First-principles data

According to RPBE//PBE0-D3(BJ), the gas-phase reaction Al(N(CH3)2)2(CH3O) → AlH(N(CH3)2)2 + HCHO (remark: the same calculation in ωB97M-V missed its lab check on main-group barriers) has an enthalpy barrier at 298 K for one step of 186.5 kJ/mol.
According to ωB97M-V//ωB97X-D3(BJ), the gas-phase protolysis WH2Cp2 + CH3OH → WH(CH3O)Cp2 + H2 (remark: this method missed its lab check on activation energies) has an enthalpy of activation at 298 K (singlet pathway, from separated reactants) of 226.8 kJ/mol.
At the optB88-vdW//PBE0-D3(BJ) level, the gas-phase reaction AlH(CH3)F → Al(CH2)F + H2 (remark: the same calculation in ωB97M-V missed its lab check on main-group barriers) shows an enthalpy barrier at 298 K for one step of 285.5 kJ/mol.
According to PBE0-D3(BJ), the gas-phase reaction Ti(NEtMe)(OMe)3 → TiH(OMe)3 + MeN=CHMe (remark: not checked against measurements) has a one-step enthalpic barrier at 298 K of 181.0 kJ/mol and a Δ‡S (one step, 298 K, 1 bar) of -23 J/(mol K).
According to r2SCAN-D4//ωB97X-D3(BJ), the gas-phase oxidative addition RhH(CO)3 + SiH2Cl2 → RhH(SiH2Cl)Cl(CO)3 (remark: the same calculation in ωB97M-V missed its lab check on activation energies) has an enthalpy of activation at 298 K (singlet pathway, from separated reactants) of 49.5 kJ/mol.
According to ωB97M(2)//PBE0-D3(BJ), the gas-phase reaction InCl2(NEt2) → InHCl2 + EtN=CHMe (remark: not checked against measurements) has a one-step enthalpic barrier at 298 K of 142.5 kJ/mol.
At the PW6B95-D3(BJ)//ωB97X-D3(BJ) level, the ligand-exchange pathway from Si(OCH₃)₄ + BH₃ to SiH(OCH₃)₃ + BH₂OCH₃ in the gas phase (remark: not checked against measurements) shows an enthalpy of activation at 298 K (singlet pathway, from separated reactants) of -5.3 kJ/mol.
According to r2SCAN-D4//ωB97X-D3(BJ), the homogeneous gas-phase protolytic reaction between Rh(CH₂CHCH₂)(CO)₂ and N₂H₄ producing Rh(NH₂NH)(CO)₂ and CH₃CHCH₂ (remark: the same calculation in ωB97M-V missed its lab check on activation energies) has an enthalpy of activation at 298 K (singlet pathway, from separated reactants) of 36.6 kJ/mol.
According to r2SCAN-D4//PBE0-D3(BJ), the gas-phase reaction Si(iBu)4 → SiH(iBu)3 + Me2C=CH2 (remark: not checked against measurements) has a one-step enthalpic barrier at 298 K of 313.6 kJ/mol.
According to r2SCAN-D4//PBE0-D3(BJ), the gas-phase reaction Pt(MeCp)HMe2 → Pt(MeCp)Me + CH4 (remark: not checked against measurements; the saddle lies below the separated products) has a one-step enthalpic barrier at 298 K of 76.6 kJ/mol.
According to ωB97M-V//PBE0-D3(BJ), the gas-phase reaction P(OiPr)3 + H2O → P(OH)(OiPr)2 + iPrOH (remark: not checked against measurements; the barrier from the reactants' complex may be much higher) has a single-step enthalpy barrier at 298 K from separated reactants of 160.4 kJ/mol, a GTS − ΣG(separated reactants) at 298 K and 1 bar, one step of 210 kJ/mol, a GTS − ΣG(separated reactants) at 500 K and 1 bar, one step of 244 kJ/mol and a GTS − ΣG(separated reactants) at 700 K and 1 bar, one step of 277 kJ/mol.
According to r2SCAN+rVV10//PBE0-D3(BJ), the gas-phase reaction Zn(C2H5)(dmap) → ZnH(C2H5) + CH3N(CH3)CH2C(CH3)O (dmap: 1-dimethylamino-2-propoxide) (remark: the same calculation in ωB97M-V missed its lab check on main-group barriers; the saddle lies below the separated products) has an enthalpy barrier at 298 K for one step of 129.0 kJ/mol.
According to r2SCAN-D4//PBE0-D3(BJ), the gas-phase reaction SbH2Br → SbH + HBr (remark: not checked against measurements; the products need a change of spin) has a one-step enthalpic barrier at 298 K of 189.4 kJ/mol.
According to rev-vdW-DF2//PBE0-D3(BJ), the gas-phase reaction Ti(CH3CH(CH3)O)4 → TiH(CH3CH(CH3)O)3 + CH3C(CH3)O (remark: the same calculation in ωB97M-V missed its lab check on main-group barriers; the saddle lies below the separated products) has an enthalpy barrier at 298 K for one step of 180.3 kJ/mol.
At the PBE0-D3(BJ) level, the gas-phase reaction Si(iBu)F3 → SiHF3 + Me2C=CH2 (remark: not checked against measurements) shows a one-step enthalpic barrier at 298 K of 292.4 kJ/mol and a Δ‡S (one step, 298 K, 1 bar) of -14 J/(mol K).
At the r2SCAN-D4//PBE0-D3(BJ) level, the gas-phase reaction Pt(MeCp)(CH3)3 → Pt(CH3)2 + cyclo[C(CH3)CHCH(CH3)CHCH] (remark: the same calculation in ωB97M-V missed its lab check on main-group barriers) shows an enthalpy barrier at 298 K for one step of 193.1 kJ/mol.
At the r2SCAN-D4//ωB97X-D3(BJ) (ωB97X-V for some structures) level, the gas-phase silylation MoCl4 + SiH2Cl2 → Mo(SiHCl2)Cl3 + HCl (remark: not checked against measurements) shows a transition-state enthalpy relative to the separated reactants at 298 K for the triplet pathway of 124.8 kJ/mol.
At the PBE0-D3(BJ) level, the gas-phase reaction TaCl4(OEt) → TaHCl4 + MeCHO (remark: not checked against measurements; the saddle lies below the separated products) shows a one-step enthalpic barrier at 298 K of 184.4 kJ/mol and a Δ‡S (one step, 298 K, 1 bar) of -8 J/(mol K).
At the ωB97M-V//PBE0-D3(BJ) level, the gas-phase reaction Zn(NEtMe)2 + H2S → Zn(NEtMe)(SH) + HNEtMe (remark: not checked against measurements; the reactants first form a complex; the barrier from the reactants' complex may be much higher) shows a single-step enthalpy barrier at 298 K from separated reactants of -11.6 kJ/mol, a GTS − ΣG(separated reactants) at 298 K and 1 bar, one step of 35 kJ/mol, a GTS − ΣG(separated reactants) at 500 K and 1 bar, one step of 67 kJ/mol and a GTS − ΣG(separated reactants) at 700 K and 1 bar, one step of 99 kJ/mol.
According to ωB97M-V, the gas-phase reaction SiH3OC(CF3)(CHC(CF3)(O)) → SiHOC(CF3)(CHC(CF3)(O)) + H2 (remark: this method missed its lab check on main-group barriers) has an enthalpy barrier at 298 K for one step of 259.5 kJ/mol and a ΔS‡ at 298 K and 1 bar for one step of 0 J/(mol K).
According to ωB97M-V//PBE0-D3(BJ), the gas-phase reaction ZnMe(NHEt) → ZnHMe + HN=CHMe (remark: not checked against measurements) has a one-step enthalpic barrier at 298 K of 167.8 kJ/mol, a one-step free-energy barrier, ΔG‡, at T = 298 K and p = 1 bar of 170 kJ/mol, a one-step free-energy barrier, ΔG‡, at T = 500 K and p = 1 bar of 171 kJ/mol and a one-step free-energy barrier, ΔG‡, at T = 700 K and p = 1 bar of 171 kJ/mol.
At the PW6B95-D3(BJ)//ωB97X-D3(BJ) level, the gas-phase reaction HfCpCl3 + Si(OOH)(OSiH3)3 → Hf(OOSi(OSiH3)3)CpCl2 + HCl (second reactant: a molecular model of a hydroperoxide; surface modeled: silica) (remark: not checked against measurements; the saddle lies below the separated products; another of the model's groups binds in the highest saddle, which may lie too low) shows an enthalpy of activation at 298 K (singlet pathway, from separated reactants) of -24.8 kJ/mol.
At the r2SCAN-D4//PBE0-D3(BJ) level, the gas-phase reaction Co(iPr-amd)2 → Co(iPr-amd)(CH3) + CH3CH(CH3)NCNCH(CH3)CH3 (iPr-amd: N,N'-diisopropylacetamidinate) (remark: the same calculation in ωB97M-V missed its lab check on main-group barriers; the saddle lies below the separated products; a bond opens before this saddle, over an unknown barrier) shows an enthalpy barrier at 298 K for one step of 210.2 kJ/mol.
At the PW6B95-D3(BJ)//ωB97X-D3(BJ) level, the gas-phase silylation CuI + SiH4 → Cu(SiH3) + HI (remark: not checked against measurements; the saddle lies below the separated products) shows an enthalpy of activation at 298 K (singlet pathway, from separated reactants) of 79.3 kJ/mol.
According to r2SCAN-D4//PBE0-D3(BJ), the gas-phase reaction CH3NH2 → CH2NH + H2 (remark: the same calculation in ωB97M-V missed its lab check on main-group barriers) has an enthalpy barrier at 298 K for one step of 407.7 kJ/mol.
At the PW6B95-D3(BJ)//ωB97X-D3(BJ) level, the ligand-exchange pathway from WF₆ + Al(CH₃)₃ to W(CH₃)F₅ + Al(CH₃)₂F in the gas phase (remark: not checked against measurements) shows an enthalpy of activation at 298 K (singlet pathway, from separated reactants) of 12.3 kJ/mol.
At the r2SCAN-D4//ωB97X-D3(BJ) level, the gas-phase reaction Ru(tmm)(CO)2 + Si(NH2)(OSiH3)3 → RuH(NHSi(OSiH3)3)(tmm)(CO)2 (second reactant: a molecular model of an amino group on oxide; surface modeled: silicon oxynitride; tmm: trimethylenemethane) (remark: not checked against measurements; the saddle lies below the product) shows an enthalpy of activation at 298 K (singlet pathway, from separated reactants) of 55.4 kJ/mol.
At the PW6B95-D3(BJ)//ωB97X-D3(BJ) level, the gas-phase reaction CoCp(CO)2 + SiCl(OSiH3)3 → CoCl(CO)2 + Si(OSiH3)3(cyclo[CHCHCHCHCH]) (second reactant: a molecular model of a chloride; surface modeled: silica) (remark: not checked against measurements) shows a transition-state enthalpy relative to the separated reactants at 298 K for the triplet pathway of 118.0 kJ/mol.
According to CCSD(T)//PBE0-D3(BJ), the gas-phase reaction VO(OiPr)3 → V(O)H(OiPr)2 + Me2CO (remark: not checked against measurements) has a one-step enthalpic barrier at 298 K of 202.0 kJ/mol.
According to CCSD(T)//ωB97X-D3(BJ), the homogeneous gas-phase protolytic reaction between ZrF₄ and HCl producing ZrClF₃ and HF (remark: the same calculation in ωB97M-V missed its lab check on activation energies; the saddle lies below the separated products; its basis overbinds saddles with such heavy atoms, so the barrier is probably too low) has an enthalpy of activation at 298 K (singlet pathway, from separated reactants) of 12.9 kJ/mol.
At the r2SCAN-D4//PBE0-D3(BJ) level, the gas-phase reaction HfCl3(NHiPr) → HfCl3(NH2) + propene (remark: not checked against measurements) shows a one-step enthalpic barrier at 298 K of 267.2 kJ/mol.
According to PBE0-D3(BJ)//ωB97X-D3(BJ), the gas-phase reaction CH3C(O)OH + cyclo[NHSiH2NHSiH2] → CH3C(O)OSiH2NHSiH2NH2 (second reactant: a molecular model of a silazane ring of two Si; surface modeled: silicon nitride) (remark: not checked against measurements; a structure keeps a stray imaginary mode) has an enthalpy of activation at 298 K (singlet pathway, from separated reactants) of -35.8 kJ/mol.